{"compound": "CsMgBiH₆", "space_group": "P3m1", "method": "r²SCAN", "electron band mass [m_0]": 0.88}
{"compound": "Hg₃SeTe₂", "space_group": "P3m1", "method": "PET-OMAD-S (machine-learned potential)", "formation energy from the elements [eV atom⁻¹]": -0.1}
{"compound": "Hf₄CP₄", "space_group": "I4/mmm", "system": "(001) biaxial strain, ε = -2.4%", "method": "PET-OMat-S (machine-learned potential)", "strain-induced change in total energy [meV atom⁻¹]": 14.37, "direction-averaged in-plane stress σip (positive for tension) [GPa]": -4.206}
{"compound": "ZnO", "space_group": "F4̄3m", "experimental value": "band gap 3.27 eV (zinc blende)", "method": "GW (G0W0@LDA)", "calculated minimum direct band gap [eV]": 2.221}